r²SCAN run on NbSi2 (P6222), C trapped at a vacancy of Si (remark: not checked against measurements) finished: common logarithm of the vacancy content per matrix atom that puts half of the C in C–vacancy complexes at 100 °C = -25.7, common logarithm of the vacancy content per matrix atom that puts half of the C in C–vacancy complexes at 400 °C = -14.5, common logarithm of the vacancy content per matrix atom that puts half of the C in C–vacancy complexes at 800 °C = -9.4